1. tetragonal Cs4H3F (space group I4/mmm): DFT-PBEsol bulk modulus B0 13 GPa
2. tetragonal MgCoNi2C (space group P4/mmm): DFT-r2SCAN bulk modulus B0 198 GPa
3. orthorhombic In4PAsSb2 (space group Pmm2): PET-OMat-S+D3(BJ) (machine-learned potential) bulk modulus B0 49 GPa
4. trigonal Sc6O (space group P-31m): SevenNet-l3i5 (machine-learned potential) bulk modulus B0 137 GPa
5. orthorhombic TiRh5 (space group Cmmm): DFT-PBEsol bulk modulus B0 269 GPa
6. triclinic AgZnVS3O (space group P1): DFT-PBEsol bulk modulus B0 21 GPa
7. orthorhombic LuScIn2N4 (space group Cmmm): MACE-MPA-0 (machine-learned potential) bulk modulus B0 184 GPa
8. trigonal RbAu3S2 (space group P-3m1): DFT-PBEsol bulk modulus B0 14 GPa
9. InBNP (space group P3m1): DFT-PBEsol bulk modulus B0 136 GPa
10. cubic TiV4W (space group F-43m): DFT-PBEsol bulk modulus B0 206 GPa
11. monoclinic Li2BiAsO6 (space group C2): DFT-PBEsol bulk modulus B0 83 GPa
12. rhombohedral CaPS3 (space group R-3): PET-OMAD-S+D3(BJ) (machine-learned potential) bulk modulus B0 33 GPa